DFT results

When KCu2NbSe4 in Ama2 is calculated with r2SCAN+rVV10, the quadrupole coupling size (Nb) is 21.3 MHz and the highest NQR line (Nb) is 3.55 MHz.

When Cr₄Ir₅Zn intermetallic in P4/mmm is calculated with DFT-r2SCAN, the net moment is 0.00 μB/atom.

When barium chromium fluoride (BaCrF₅) in P2₁2₁2₁ is calculated with r2SCAN+U, the largest spin moment within a sphere is 2.38 μB, the mean spin splitting in the top 1 eV of filled states is 0.004 eV, the mean spin splitting in the bottom 1 eV of empty states is 0.004 eV and the best other order less best altermagnet is 0.0 meV per magnetic atom.

When TiNi₄Zn₃ intermetallic in Pmma is calculated with DFT-r2SCAN, the wavelength (dip in reflectance) is 400 nm and the reflectance (dip in reflectance) is 51 %.

We ran r2SCAN + SOC on Sr2ZnSbAs in Cmc21 and found that its valence spin splitting is 11 meV, its valence spin splitting coefficient α is 0.37 eV Å, its conduction spin splitting is 4 meV and its conduction spin splitting coefficient α is 0.34 eV Å.

When NiPd₂Cu intermetallic in R-3m is calculated with DFT-r2SCAN, the energy of formation is -0.01 eV/atom.

When thallium manganese titanium telluride (Tl₂Mn₂TiTe₆) in C2/m is calculated with DFT-HSE06, the calculated band gap is 0.00 eV.

We ran DFT-r2SCAN on Nd2Mn3Cu9As7 in P-6 and found that its states at the Fermi level per eV per atom of its element (Nd 5d) is 0.18, its states at the Fermi level per eV per atom of its element (Mn 3d) is 0.11, its states at the Fermi level per eV per atom of its element (Cu 3d) is 0.031, its states at the Fermi level per eV per atom of its element (As 4s) is 0.005 and its states at the Fermi level per eV per atom of its element (As 4p) is 0.083.

When rubidium lead tin selenide (Rb₂PbSn₂Se₄) in C2/m is calculated with r2SCAN+rVV10 shifted to the HSE06 gap, the refractive index at long wavelengths is 2.99, the electronic permittivity is 8.95, the refractive index at 589 nm is 3.07, the birefringence at long wavelengths is 0.715, the birefringence at 589 nm is 0.826 and the onset of direct absorption at 1 per μm is 1.26 eV.

We ran DFT-r2SCAN on TiW intermetallic in Amm2 and found that its volume is 16.1 Å³/atom.

We ran DFT-r2SCAN on Ba2AcSbO6 in C2/m and found that its hole mass (along c) is 3.2 m_e, its hole mass (normal to the bc plane) is 5.4 m_e and its hole mass (along b) is 5.5 m_e.

When Ti3Cu4Si4 in Immm is calculated with DFT-r2SCAN, the elastic constant (C11) is 262 GPa, the elastic constant (C12) is 108 GPa, the elastic constant (C13) is 96.6 GPa, the elastic constant (C22) is 241 GPa, the elastic constant (C23) is 95.5 GPa and the elastic constant (C33) is 293 GPa.